Calculated properties

* Hg4BeSe5 [I-4]: r²SCAN+rVV10 atomic volume 26 Å3/atom
* Y5Ir4Ge10 [P4/mbm]: DFT-r2SCAN B_0 127 GPa
* BiFeCl₄ [P4/nnc, tetragonal], neutral bismuth vacancy, in the bismuth-rich limit: DFT-r2SCAN defect formation enthalpy ΔH_f 0.5 eV
* Hf4Tl2GaN2 [P-6m2]: DFT-r2SCAN computed E_g 0.0 eV
* Na₃GaO₂(O₂) [P-1, triclinic], interstitial helium: DFT-r2SCAN binding energy of a single interstitial He atom -0.22 eV, excess volume of the cell with one added He atom over the pristine cell 1.5 Å3, Δμ_tot of the cell upon incorporation of a single He atom 0.00 Bohr magnetons
* MoB₄ (molybdenum tetraboride) [P-3m1, trigonal], (0001) surface: r²SCAN+rVV10 surface energy γ 3.6 J m-2
* CaPbSe₂ [P4/mmm, tetragonal]: r²SCAN+rVV10 computed E_g 0.9 eV
* Mg₂VO₃ [Immm, orthorhombic]: DFT-HSE06 largest atomic magnetic moment 2.18 Bohr magnetons, J_s 0.00 T, energy gain of the FM state over the most stable alternative spin configuration -180 meV per magnetic atom